Q: What does r2SCAN give for an O vacancy with added H near the interface of amorphous HfO2 on amorphous SiO2 (model 2) (1.0 Å into the amorphous HfO2 from interface 1) (remark: one site in one model; a lower structure may be missing; the passivant doesn't stay bonded at the defect; a nearby site is lower; a lower state of another sort isn't counted; its depth differs with its charge; not checked against measurements)?
A: The E_b(H) at E_F = E_V of a-HfO2 (vs. free H atom, E_b > 0 means bound) is 4.84 eV.

Q: What does HISS give for a •C≡Si3 center with H added close to the SiO2/4H-SiC{0001} interface of model 4 (0.9 Å into the 4H-SiC from its (000-1) carbon-face interface with SiO2 (interface 2)) (remark: one site in one model; a lower structure may be missing; the same calculation in HSE06 missed its lab check)?
A: The energy gain on capture of a free H atom (positive if bound) without change of the charge state 0 is 4.40 eV, the H binding energy E_B w.r.t. the free atom in the p-type limit (E_F at the VBM of 4H-SiC, positive means bound) is 4.40 eV, the energy released on binding a free H atom with the Fermi level in the middle of the 4H-SiC band gap is 4.40 eV and the E_b vs. free H atom (E_F = E_c of 4H-SiC, > 0 if bound) is 2.84 eV.